{"formula": "Si(001)-(2×1):H surface (termination intact outside the sites involved)", "case": "band of the antisymmetric Ge-Si stretch of Si bonded to two Cl and two Ge (one mode per cell) at the reacting site after the step SiCl2(g) → SiCl2* (at the two atoms of one dimer (bare Ge and bare Ge)), A_cell = 2.4 nm²", "xc": "DFT (PBEsol)", "remark": "not checked against measurements; the product may have lower forms; rough, from few k-points", "I_IR per cell (in-plane, x + y) [km/mol]": 3.1}
{"formula": "amorphous Al2O3 with 7.2 OH per nm²", "case": "full inhibitor layer of 1,2-ethanedithiol (bound by ethanedithiol + OH* → C2H5S2* + H2O), 1.11 nm² cell, 2.7 molecules per nm²", "xc": "optB88-vdW//r2SCAN+rVV10", "remark": "r2SCAN+rVV10 missed its lab check on layers' densities and losses; one patch of a glass that a learned potential made; the full layer is unfavourable at 200 °C and 100 Pa; the slab has a lower form", "mean ΔE_r per molecule [eV]": -0.22, "reaction energy for re-adsorption of the most weakly bound molecule [eV]": 0.05}
{"formula": "[MoF(OH)₂(H₂O)₃] dissolved in water", "case": "oct., spin mult. 4", "xc": "ωB97M-V/SMD//B3LYP-D4 with no outer waters", "IAO-derived charge on the molybdenum atom [e]": 1.46, "F ligand charge (IAO) [e]": -0.69, "mean q_IAO per H₂O ligand [e]": 0.15, "IAO charge per coordinated OH group (avg.) [e]": -0.61, "partial charge on the most positive H atom from intrinsic atomic orbital analysis [e]": 0.438, "Mo spin population": 2.79}
{"formula": "otherwise H-passivated Si(110) surface", "case": "reaction Cl* + H* → HCl(g) (recombinative desorption) at two bonded surface atoms (Si-Cl and Ge-H), lateral cell area of 1.25 nm²", "xc": "r2SCAN+rVV10", "remark": "this method missed its lab check on barriers", "reaction barrier [eV]": 2.44, "reverse barrier from the adsorbed products [eV]": 0.04, "max(E_j − E_i) over all states i and later states j of the reaction path, including the desorbed state [eV]": 2.69}
{"formula": "Mo(OH)F₄/Mo(110) adsorption system", "xc": "rev-vdW-DF2", "Bader charge on the adsorbate (net) [e]": -1.60, "ΔWF on adsorption, 1.12 nm² per adsorbate [eV]": 0.24, "ω_max of the adsorbate (harmonic) [1/cm]": 3522}
{"formula": "Zn-W co-doped h-BN-like AlN (25% Zn, 8.33% W of cation sites), constrained to be planar", "case": "relaxed lattice parameters and positions (zero stress), one Al₃₂Zn₁₂W₄N₄₈ SQS, no configurational averaging", "xc": "DFT (LDA)", "remark": "not checked against measurements; an electronic state is unsure", "lattice constant a [angstrom]": 3.324, "unit-cell dimension along the c axis [angstrom]": 4.261}
{"formula": "aqueous cleavage of the Si-Si bond of SiH-Si across the dimer of a nine-atom cage cut from Si(100) and capped with H (a cluster model of silicon) by F⁻", "case": "3 additional explicit H₂O, etchant at 1 mol L⁻¹, associative reaction path", "xc": "r2SCAN-D4/SMD//B3LYP-D4", "remark": "this method missed its lab check", "activation free energy at 25 °C (largest rise from the reactants or any earlier minimum) [kJ mol⁻¹]": 79.6, "base-10 logarithm of the per-bond Eyring rate in s⁻¹ at 25 °C and an etchant concentration of 1 mol L⁻¹": -1.2}
{"formula": "HfCp2Me2 adsorbed on bare Ru(0001)", "case": "coverage 0.99 per nm², reacted: split into HfC11H13 (on Ru) and CH3 (on Ru), 1 Hf-C bond opened and 1 Hf-H bond formed", "xc": "vdW-DF2", "remark": "the same calculation in r2SCAN+rVV10 missed its lab check; other products may be lower", "reactive adsorption energy relative to the gas-phase molecule (negative = exothermic) [eV]": -0.62}
{"formula": "otherwise hydrogen-terminated Ge(001) 2x1 surface", "case": "reaction SiH3Cl(g) → SiH2Cl* + H* (dissociative adsorption) at the two atoms of one dimer (bare Ge and bare Ge), lateral cell area of 2.56 nm²", "xc": "r2SCAN+rVV10", "d(Si–Ge) at the TS (bond formed) [angstrom]": 2.63, "d(H–Ge) at the TS (bond formed) [angstrom]": 1.68, "TS bond length of the Si–H bond that is cleaved [angstrom]": 1.75, "lower bound on the magnitude of the imaginary frequency at the transition state [1/cm]": 121}
{"formula": "4H-SiC", "sg": "P6₃mc", "case": "interstitial iron atom, 4H polytype, charge -1, spin 1/2, about C1 symmetry, nucleus: C with 4 Si at 1.80 to 2.03 Å and 1 Fe at 1.98 Å, 1.98 Å from the atom with the most spin", "xc": "r2SCAN on HSE06 geometries", "net spin within the atom's Voronoi cell [electrons]": 0.059}
{"formula": "reduced-density amorphous InGaZnO₄ (ρ = 5.53 g cm⁻³)", "case": "O atom (bonded to 2 Ga at 1.77 to 1.78 Å), no defects, quench #7", "xc": "r2SCAN with semicore states", "remark": "such values missed their lab check; a learned potential made the glass", "nuclear quadrupole coupling constant C_Q of ¹⁷O [MHz]": 5.02}
{"formula": "gas-phase reaction WF6(NHMe2) → WF6 + HNMe2", "xc": "a collision-limit estimate on PBE0-D3(BJ)", "remark": "not checked against measurements", "common logarithm of an upper bound on the high-pressure-limit rate constant in s⁻¹ at 200 °C": 12.4}